We ran r2SCAN+rVV10 on the (100) facet of tetragonal CoGe2Hf2 in P4/mbm, No. 127 (6.2 Å slab) and found that its surface energy is 2.0 J/m2.